DFT results

We ran r2SCAN meta-GGA on Mn4CP (I422) (on the lattice of Mn4BC) and found that its theoretical band gap is 0.00 eV.
When hexagonal perovskite cesium vanadium trichloride is calculated with HSE06 hybrid DFT (remark: not the ground state), the lowest zone-center optical phonon frequency (negative if imaginary) is 27.26 cm^-1.
We ran HSE06 hybrid DFT on SrSc2SnO6 (R3) (at 4 GPa) and found that its theoretical minimum direct band gap is 5.165 eV.
We ran r2SCAN meta-GGA on LiGa2Ge (lithium gallium germanide) (P4/mmm) and found that its lowest zone-center optical phonon frequency (negative if imaginary) is 71.22 cm^-1.
We ran PET-OMat-S (machine-learned potential) on LiZnSBr (P3m1) and found that its Hill-averaged shear modulus GH is 17.12 GPa, its polycrystalline Young's modulus (Hill) is 44.92 GPa, its elastic modulus C11 is 77.11 GPa, its elastic modulus C12 is 33.96 GPa, its elastic modulus C13 is 20.08 GPa and its elastic modulus C33 is 61.65 GPa.
We ran HSE06 hybrid DFT on In4HgSeTe2 (P2/m) and found that its ΔHf is -0.29 eV per atom.
We ran r2SCAN meta-GGA on Ca2PtGaO6 (calcium platinum gallium oxide) (R-3) (4 GPa) and found that its lattice parameter a is 5.457 Å, its length of lattice vector c is 12.84 Å, its ρ is 6.634 g/cm3, its mean nearest-neighbor separation is 2.014 Å, its shortest Ga–neighbor distance in the first coordination shell is 1.947 Å and its longest Ga–X distance (X = first-shell neighbor) is 1.947 Å.
We ran r²SCAN+D3(BJ) on KNa2Sc3Se6 (potassium sodium scandium selenide) (Cm) and found that its average ε∞ is 6.067 and its static refractive index n(0) averaged over directions is 2.463.
When AgIrCuAl3 (P2/m) is calculated with DFT (PBEsol), the ΔHf is -0.28 eV per atom.
When Y3AlN (yttrium aluminum nitride) (Pm-3m) ((111)-plane biaxial strain: +0.8%) is calculated with DFT (PBEsol), the out-of-plane (c-axis) ρλ product is 22.43 10⁻¹⁶ Ω m², the ΔE vs. the undeformed cell is 1.723 meV atom⁻¹ and the avg. in-plane stress (+ = tension) is 1.604 GPa.
We ran DFT (PBEsol) on Mg2Si2PSbAs2 (C2) ((001)-plane biaxial strain: +3%) (remark: doubtful) and found that its static εr is 13.7.
When AlB3N4 (P-4m2) (+3% uniaxial deformation along [110]) is calculated with r2SCAN meta-GGA, the theoretical minimum direct band gap is 3.830 eV.